Task: estimate the rev-vdW-DF2 result for SiCl<sub>2</sub>CH<sub>3</sub>(ads) on Co(0001).
Answer: q<sub>ads</sub> (Bader) -0.14 e, Δφ on adsorption at 0.85 nm² per adsorbate -0.48 eV and maximum harmonic vibrational wavenumber of the adsorbate 3033 cm⁻¹

Q: What does r²SCAN+rVV10 give for adsorbed HF on the Si<sub>0.5</sub>Ge<sub>0.5</sub>(100)-2×1 surface with singly H-terminated dimers (one H per dimer atom) (associative (non-dissociative) adsorption at 0.82 nm⁻²) (remark: one random arrangement of the alloy)?
A: The adsorbate net charge from Bader analysis is -0.05 e and the change in vacuum level on adsorption is 0.04 eV.

Q: What does r²SCAN+rVV10 give for RuO4 adsorbed on fluorinated wurtzite ZnO(10-10), with 11.9 F per nm² (coverage 0.75 per nm², intact) (remark: the surface is metastable, as it has a lower form)?
A: The adsorbate net charge from Bader analysis is -0.08 e and the change in vacuum level on adsorption is -0.30 eV.

Task: estimate the r²SCAN+rVV10 result for BMe3 adsorbed on TiN(111), with a full layer of NH in the places of the next N (associative (non-dissociative) adsorption at 1.08 nm⁻²) (remark: an idealized termination).
Answer: adsorbate net charge from Bader analysis -0.01 e and work function shift upon adsorption 0.00 eV